DFT results

| Formula | Symmetry | Case | Method | Remark | Result |
|---|---|---|---|---|---|
| Sn4Rh6La | No. 187 | - | PET-OMAD-S (machine-learned potential) | - | Voigt–Reuss–Hill shear modulus 46.60 GPa; E_Hill 127.2 GPa; elastic stiffness coefficient c11 209.2 GPa; elastic stiffness coefficient c12 144.2 GPa; elastic stiffness coefficient c13 121.2 GPa; elastic stiffness coefficient c33 218.0 GPa |
| Al2TaTi3N2 | No. 156 | substitutional carbon on the nitrogen site (next to 3 Ta and 3 Ti), 1 in 8 | r2SCAN | doubtful | ΔE_sub 1.07 eV |